Within r²SCAN, MgCu2HfTe4 (space group I-42m) (-3% biaxial strain in the (001) plane, other dimensions held) is found to have an energy relative to the unstrained structure of 18.90 meV per atom and an average in-plane stress (tensile positive) of -3.611 GPa.
BeZn2STe2 (space group P63mc) (+3% biaxial strain in the (11-20) plane, other dimensions held) was studied in PBEsol, where its energy relative to the unstrained structure equals 17.88 meV per atom and its average in-plane stress (tensile positive) equals 3.893 GPa.
Within vdW-DF3-opt1, Sc2Se3 (space group Pnma) (+3% biaxial strain in the (001) plane) is found to have an energy relative to the unstrained structure of 15.16 meV per atom and an average in-plane stress (tensile positive) of 3.856 GPa.
Ge3Si (space group P3m1) (+2% biaxial strain in the (0001) plane) was studied in PET-OMat-S (machine-learned potential), where its energy relative to the unstrained structure equals 8.947 meV per atom and its average in-plane stress (tensile positive) equals 3.000 GPa.
Ga3Al3P2Sb4 (space group P3m1) (+1.5% uniaxial strain along [11-20]) was studied in PBEsol, where its energy relative to the unstrained structure equals 1.358 meV per atom and its uniaxial stress (tension positive) equals 1.212 GPa.
löllingite-type RuAs2 (+3% uniaxial strain along [001], other dimensions held) was studied in r²SCAN, where its energy relative to the unstrained structure equals 11.38 meV per atom and its uniaxial stress (tension positive) equals 7.097 GPa.
Within r²SCAN-L, AuIrS2 (space group R-3m) (-1% uniaxial strain along [0001]) is found to have an energy relative to the unstrained structure of 1.535 meV per atom and a uniaxial stress (tension positive) of -2.376 GPa.
Within GFN1-xTB (tight binding), B5N4P (space group I-4) (+2.4% uniaxial strain along [001]) is found to have an energy relative to the unstrained structure of 6.271 meV per atom and a uniaxial stress (tension positive) of 12.01 GPa.
Y2Se3 (space group C2/m) (-1.5% biaxial strain in the (001) plane) was studied in r²SCAN, where its energy relative to the unstrained structure equals 3.933 meV per atom and its average in-plane stress (tensile positive) equals -1.485 GPa.
Within r²SCAN, AgInGa4S4Se4 (space group P-42m) (+2.25% shear strain between [110] and [001]) is found to have an energy relative to the unstrained structure of 0.702 meV per atom and a shear stress τ of 0.413 GPa.
Within LAK, Ba2ZrTiN4 (space group P4mm) (+1.2% biaxial strain in the (001) plane) is found to have an energy relative to the unstrained structure of 3.169 meV per atom and an average in-plane stress (tensile positive) of 2.487 GPa.
Within MACE-MPA-0 (machine-learned potential), ZnSnP2 (space group P-4m2) (+2% biaxial strain in the (001) plane) is found to have an energy relative to the unstrained structure of 5.731 meV per atom and an average in-plane stress (tensile positive) of 1.925 GPa.
RbLaSnBr6 (space group P312) (+1% biaxial strain in the (11-20) plane) was studied in PBEsol, where its energy relative to the unstrained structure equals 0.225 meV per atom and its average in-plane stress (tensile positive) equals 0.088 GPa.
CsRbK2Cd4As4 (space group C2/m) (-1.2% uniaxial strain along [001]) was studied in r²SCAN, where its energy relative to the unstrained structure equals 1.020 meV per atom and its uniaxial stress (tension positive) equals -0.857 GPa.
In6NP2As3 (space group P3m1) (-1% biaxial strain in the (0001) plane) was studied in GFN1-xTB (tight binding), where its energy relative to the unstrained structure equals 1.575 meV per atom and its average in-plane stress (tensile positive) equals -0.936 GPa.
BeLiVO4 (space group I-4) (+0.75% biaxial strain in the (100) plane) was studied in PBEsol, where its energy relative to the unstrained structure equals 0.461 meV per atom and its average in-plane stress (tensile positive) equals 0.888 GPa.
Within optPBE-vdW, ringwoodite (Mg2SiO4) (-3.6% biaxial strain in the (001) plane) is found to have an energy relative to the unstrained structure of 31.43 meV per atom and an average in-plane stress (tensile positive) of -15.21 GPa.
SrCaSc4O8 (space group F-43m) (+2.25% biaxial strain in the (110) plane, other dimensions held) was studied in PET-OMat-S (machine-learned potential), where its energy relative to the unstrained structure equals 12.31 meV per atom and its average in-plane stress (tensile positive) equals 6.025 GPa.
Sc2YAl2N5 (space group R3m) (+3% biaxial strain in the (0001) plane) was studied in SOGGA, where its energy relative to the unstrained structure equals 27.11 meV per atom and its average in-plane stress (tensile positive) equals 13.20 GPa.
Ge2SSe3 (space group Cm) (-1.2% biaxial strain in the (001) plane) was studied in r²SCAN+D3(BJ), where its energy relative to the unstrained structure equals 1.684 meV per atom and its average in-plane stress (tensile positive) equals -0.809 GPa.
γ-GaSe (space group R3m) (+4.5% shear strain between [11-20] and [1-100]) was studied in SCAN+rVV10, where its energy relative to the unstrained structure equals 6.081 meV per atom and its shear stress τ equals 1.681 GPa.
Li4Se3S (space group P3m1) (+1.8% shear strain between [0001] and [11-20]) was studied in r²SCAN, where its energy relative to the unstrained structure equals 0.157 meV per atom and its shear stress τ equals 0.163 GPa.
alpha-quartz GeO2 (-1.6% uniaxial strain along [1-100]) was studied in PBEsol, where its energy relative to the unstrained structure equals 0.505 meV per atom and its uniaxial stress (tension positive) equals -0.747 GPa.
Pb6CdSTe6 (space group R3m) (+1.5% biaxial strain in the (0001) plane, other dimensions held) was studied in r²SCAN, where its energy relative to the unstrained structure equals 4.525 meV per atom and its average in-plane stress (tensile positive) equals 1.436 GPa.
Sb2S2Se (space group R-3m) (-2.25% biaxial strain in the (0001) plane) was studied in PET-MAD-S 1.6+D3(BJ) (machine-learned potential), where its energy relative to the unstrained structure equals 6.160 meV per atom and its average in-plane stress (tensile positive) equals -1.794 GPa.
Within GFN1-xTB (tight binding), Ga5P2As2Sb (space group R3m) (+1% biaxial strain in the (10-10) plane) is found to have an energy relative to the unstrained structure of 1.522 meV per atom and an average in-plane stress (tensile positive) of 1.053 GPa.
Within r²SCAN+D3(BJ), orthorhombic perovskite YInO3 (-1.6% biaxial strain in the (010) plane) is found to have an energy relative to the unstrained structure of 5.475 meV per atom and an average in-plane stress (tensile positive) of -4.300 GPa.
Within rVV10, GeBi4Te7 (space group P-3m1) (-1.6% uniaxial strain along [11-20]) is found to have an energy relative to the unstrained structure of 1.376 meV per atom and a uniaxial stress (tension positive) of -0.795 GPa.
Within optPBE-vdW, TaAsO5 (space group P4/nmm) (-1.2% uniaxial strain along [110]) is found to have an energy relative to the unstrained structure of 0.924 meV per atom and a uniaxial stress (tension positive) of -1.707 GPa.
MnPb2 (space group I4/mcm) (+3% shear strain between [110] and [001]) was studied in MACE-MPA-0 (machine-learned potential), where its energy relative to the unstrained structure equals 1.031 meV per atom and its shear stress τ equals 0.452 GPa.
Within MACE-MPA-0 (machine-learned potential), rock-salt ZrN (space group Fm-3m) (+6.75% shear strain between [001] and [110]) is found to have an energy relative to the unstrained structure of 18.21 meV per atom and a shear stress τ of 7.170 GPa.
2H-SnS2 (+2.25% shear strain between [1-100] and [0001]) was studied in PET-MAD-S 1.6+D3(BJ) (machine-learned potential), where its energy relative to the unstrained structure equals 0.421 meV per atom and its shear stress τ equals 0.234 GPa.